When Ti$_6$TeS [Amm2, orthorhombic] (Amm2 order with 67% unlike pairs) is calculated with r²SCAN, the volume is 16.8 Å^3/atom. We ran SOGGA11 on VW$_4$B$_6$ [Cmmm, orthorhombic] and found that its density of electronic states g(E) within roughly 0.4 eV on either side of the Fermi level is 0.406 states/eV per atom. We ran MS-PBEl on Mg3ZnSeS2Te [Fmm2] and found that its calculated band gap is 2.07 eV. We ran HSE06 on CdPb$_4$S$_3$Se$_2$ [I4/mmm, tetragonal] (-2.4% uniaxial strain along [001]) and found that its calculated band gap is 0.90 eV. We ran HSE06 on InPt$_6$Pd$_2$ [Imm2, orthorhombic] and found that its density of electronic states g(E) within roughly 0.2 eV on either side of the Fermi level is 0.756 states/eV per atom. When AlCu$_4$ [P2$_1$3, cubic] (-1% biaxial strain in the (110) plane) is calculated with PBEsol (remark: doubtful), the density of electronic states g(E) within roughly 0.4 eV on either side of the Fermi level is 0.305 states/eV per atom. When Hg$_2$Mn$_2$SeTe$_3$ [Cm, monoclinic] is calculated with HSE06, the largest atomic spin magnetic moment is 4.514 μ_B. We ran PBEsol on WHfN$_2$ [P-6, hexagonal] (+0.8% biaxial strain in the (10-10) plane) and found that its density of electronic states g(E) within roughly 0.4 eV on either side of the Fermi level is 0.169 states/eV per atom, its E$_{strain}$ is 2.646 meV atom⁻¹ and its average of the two in-plane principal stresses (tension taken as positive) is 4.722 GPa. We ran PBEsol on Pt2TiTeSe5 [Cm] and found that its ΔH$_f$ is -0.56 eV per atom. When MnFe3PtNi3 [Cm] (+3.6% shear strain between [010] and [001]) is calculated with PBEsol+DMFT (remark: not the ground state), the maximum dynamically screened moment of a d shell in the paramagnetic state is 3.095 μ_B and the maximum instantaneous local moment of a d shell is 3.376 μ_B. When Al$_2$Cd$_2$SiGeO$_8$F$_2$ [C2, monoclinic] is calculated with PBEsol, the minimum optical phonon frequency ω$_{min}$ at the Γ point (imaginary modes negative) is 27.21 cm^-1, the mean electronic dielectric constant ε$_∞$ is 3.500 and the long-wavelength index of refraction (isotropic average) is 1.871. When Sn$_4$Pt$_3$Ni$_5$Zr$_4$ [P-43m, cubic] is calculated with r2SCAN+rVV10, the volume is 16.4 Å^3/atom. We ran LDA on rutile vanadium dioxide [P4$_2$/mnm, tetragonal] (spins up-down-up-down) and found that its net magnetization is 0.00 μ_B/atom. When RhV$_3$Hf$_2$ [R-3m, rhombohedral] is calculated with PBEsol+DMFT, the maximum dynamically screened moment of a d shell in the paramagnetic state is 0.199 μ_B, the maximum instantaneous local moment of a d shell is 1.915 μ_B and the quasi-particle mass in units of the bare band mass is 1.222. When Al$_8$Ag$_2$Ni$_3$Rh$_3$ [P4/mmm, tetragonal] (on the lattice of Rh3Ni3Cu2Al8) is calculated with PET-OMat-S (machine-learned potential), the bulk modulus is 198 GPa. We ran OFR2 on Pt$_2$FeMn$_3$ [P4/mmm, tetragonal] and found that its density of electronic states g(E) within roughly 0.2 eV on either side of the Fermi level is 0.555 states/eV per atom, its spin polarization near the Fermi level is 22.70 % and its largest atomic spin magnetic moment is 3.769 μ_B. When HfLuN$_2$ [R-3m, rhombohedral] (on the lattice of YHfN2) is calculated with PBEsol, the density of electronic states g(E) within roughly 0.2 eV on either side of the Fermi level is 0.221 states/eV per atom and the average Fermi velocity is 8.908 10⁵ m/s. We ran PBEsol on AuAg4CuSn4 [Pm] (+2% biaxial strain in the (001) plane) and found that its longest Au bond length in the first coordination shell is 3.201 Å and its out-of-plane strain ε$_⊥$ for the (001) orientation is -2.638 %. We ran vdW-DF3-opt2 on C$_{16}$H$_{20}$S$_2$ [P-1, triclinic] (at 2 GPa) and found that its volume is 8.0 Å^3/atom. We ran r²SCAN on Mn$_2$Pb$_2$STe$_3$ [C2/m, monoclinic] (remark: not the ground state) and found that its hole effective mass (harmonic mean over directions) is 0.237 mₑ and its largest atomic spin magnetic moment is 4.476 μ_B. We ran r²SCAN on Ag$_4$Pd$_2$Ti [C2/m, monoclinic] (+1% uniaxial strain along [010]) and found that its volume is 16.3 Å^3/atom. We ran PBEsol on La$_3$B$_2$C$_2$N$_2$ [C2/m, monoclinic] and found that its volume is 15.3 Å^3/atom. We ran PBEsol on Tl$_2$TeCl$_4$I$_2$ [I4/m, tetragonal] and found that its ΔH$_f$ is -0.74 eV per atom. When α-quartz GeO2 [P3121] (+1.5% uniaxial strain along [1-100]) is calculated with HSE06, the a-axis lattice constant is 5.119 Å, the lattice constant c is 5.680 Å, the density is 4.084 g/cc, the average nearest-neighbor distance ⟨d$_{NN}$⟩ is 1.736 Å, the shortest Ge nearest-neighbour distance is 1.735 Å and the longest Ge bond length in the first coordination shell is 1.742 Å. As measured, unstrained GeO2 (low-quartz structure, hexagonal, P3121) has a = 4.97, c = 5.65 Å. As measured, unstrained GeO2 (α-quartz type, P3121) has a density of 4.228 g/cm³ (298 K).